Computed values

HSE06 hybrid DFT run on diamond cubic Si [Fd-3m], interstitial C next to interstitial H, charge 0, spin 1/2, about C1 symmetry, nucleus: Si with 4 Si at 2.37 to 2.44 Å, 3.34 Å from the atom with the most spin finished: net spin on the atom (in its Voronoi cell) = 0.040 electrons, net s spin on the atom (in its PAW sphere) = 0.006 electrons, net p spin on the atom (in its PAW sphere) = -0.003 electrons, net d spin on the atom (in its PAW sphere) = 0.006 electrons
PBEsol on HSE06 geometries run on hafnia (HfO2) [Pca21], O self-interstitial, charge -1, spin 1/2, about C1 symmetry, nucleus: Hf with 8 O at 2.05 to 2.32 Å, 4.31 Å from the atom with the most spin (remark: this charge is never the stable one; the electron may be partly the host's own) finished: net spin on the atom (in its Voronoi cell) = 0.022 electrons
DD-PBE0 on HSE06 geometries run on wurtzite gallium nitride [P63mc], P-F pair (P_{N}–F_{i}), charge 0, spin 1/2, about Cs symmetry, nucleus: P with 1 F at 2.07 Å and 4 Ga at 2.25 to 2.35 Å, part of the defect and with the most spin (remark: this charge is never the stable one) finished: net spin on the atom (in its Voronoi cell) = 0.394 electrons
r²SCAN on HSE06 geometries run on β-Si3N4 [P63/m], Si on N's site next to a vacancy of N, charge -3, spin 1/2, on the N site with 3 Si at a mean 1.74 Å and the N site with 3 Si at a mean 1.74 Å, about C1 symmetry, nucleus: Si with 3 Si at 2.18 to 2.20 Å, part of the defect, 3.39 Å from the atom with the most spin finished: net spin on the atom (in its Voronoi cell) = 0.038 electrons
HSE06 hybrid DFT run on alpha-quartz silica, vacancy-H pair (V_{Si}–H_{i}), charge -2, spin 1/2, about C1 symmetry, nucleus: Si with 4 O at 1.58 to 1.64 Å, 3.71 Å from the atom with the most spin finished: net spin on the atom (in its Voronoi cell) = 0.006 electrons, net s spin on the atom (in its PAW sphere) = 0.002 electrons, net p spin on the atom (in its PAW sphere) = 0.003 electrons, net d spin on the atom (in its PAW sphere) = 0.002 electrons
PBEsol on HSE06 geometries run on IGZO (InGaZnO4) [P2/m], Cr dopant on a Ga site, Ga and Zn ordered in rows, charge +1, spin 1, about Cs symmetry, nucleus: Cr with 5 O at 1.75 to 2.09 Å, part of the defect and with the most spin finished: net spin on the atom (in its Voronoi cell) = 1.821 electrons
HSE06 hybrid DFT run on 4H-SiC [P63mc], interstitial N, 4H polytype, charge 0, spin 1/2, about Cs symmetry, nucleus: Si with 4 C at 1.85 to 1.89 Å, 4.4 Å from the atom with the most spin, mean of 2 alike finished: net spin on the atom (in its Voronoi cell) = 0.007 electrons, net s spin on the atom (in its PAW sphere) = 0.002 electrons, net p spin on the atom (in its PAW sphere) = 0.004 electrons
DD-PBE0 on HSE06 geometries run on HfZrO4 [Pc], N on O's site next to a vacancy of O, polar orthorhombic phase, Hf and Zr in alternate (001) planes, charge 0, spin 1/2, on the O site with 1 Hf and 2 Zr at a mean 2.11 Å and the O site with 2 Hf and 2 Zr at a mean 2.19 Å, about C1 symmetry, nucleus: Hf with 5 O at 2.08 to 2.19 Å and 1 N at 2.13 Å, 3.93 Å from the atom with the most spin finished: net spin on the atom (in its Voronoi cell) = 0.157 electrons
r²SCAN on HSE06 geometries run on zincblende indium phosphide [F-43m], vacancy on the In sublattice, charge 0, spin 1/2, about Cs symmetry, nucleus: In with 4 P at 2.56 to 2.57 Å, 4.36 Å from the atom with the most spin, mean of 2 alike (remark: a lower, rearranged state exists; the state is in doubt) finished: net spin on the atom (in its Voronoi cell) = 0.020 electrons
r²SCAN on HSE06 geometries run on wurtzite aluminum nitride, Ge dopant on a N site, charge +1, spin 1, about Cs symmetry, nucleus: Al with 3 N at 1.86 to 1.88 Å and 1 Ge at 2.28 Å, 2.28 Å from the atom with the most spin finished: net spin on the atom (in its Voronoi cell) = 0.051 electrons
r²SCAN on HSE06 geometries run on α-Al2O3 [R-3c], Ge on Al's site next to a vacancy of Al, charge +1, spin 3/2, about C3 symmetry, nucleus: Al with 6 O at 1.79 to 2.04 Å, 1.94 Å from the atom with the most spin, mean of 3 alike (remark: a state with opposed spins is lower; the ground state is unsure) finished: net spin on the atom (in its Voronoi cell) = -0.006 electrons
r²SCAN on HSE06 geometries run on diamond (carbon), divacancy (V2) (V_{C}–V_{C}), charge +1, spin 1/2, about Cs symmetry, nucleus: C with 3 C at 1.49 to 1.51 Å, 3.1 Å from the atom with the most spin (remark: may be spin-contaminated) finished: net spin on the atom (in its Voronoi cell) = -0.313 electrons
r²SCAN on HSE06 geometries run on disilicon dinitride oxide (Si2N2O) [Cmc21], F-vacancy pair (F_{O}–V_{N}), charge +1, spin 1/2, about C1 symmetry, nucleus: Si with 2 N at 1.72 to 1.73 Å, 2.65 Å from the atom with the most spin (remark: this charge is never the stable one) finished: net spin on the atom (in its Voronoi cell) = 0.189 electrons
DD-PBE0 on HSE06 geometries run on hexagonal La2O3 [P-3m1], interstitial H, charge 0, spin 1/2, about D3d symmetry, nucleus: La with 7 O at 2.35 to 2.75 Å, 4.81 Å from the atom with the most spin, mean of 6 alike (remark: this charge is never the stable one) finished: net spin on the atom (in its Voronoi cell) = 0.004 electrons
r²SCAN on HSE06 geometries run on diamond-cubic germanium, divacancy (V2) (V_{Ge}–V_{Ge}), at the measured lattice, charge -2, spin 1, about C2h symmetry, nucleus: Ge with 4 Ge at 2.45 to 2.49 Å, 4.41 Å from the atom with the most spin, mean of 2 alike (remark: the ground state is unsure; probably depends on the cell's size) finished: net spin on the atom (in its Voronoi cell) = 0.013 electrons
r²SCAN on HSE06 geometries run on monoclinic ZrO2 [P21/c], Cl on O's site, charge +2, spin 1/2, on the O site with 3 Zr at a mean 2.09 Å, about C1 symmetry, nucleus: Zr with 6 O at 2.02 to 2.33 Å and 1 Cl at 2.45 Å, 2.33 Å from the atom with the most spin (remark: this charge is never the stable one) finished: net spin on the atom (in its Voronoi cell) = -0.004 electrons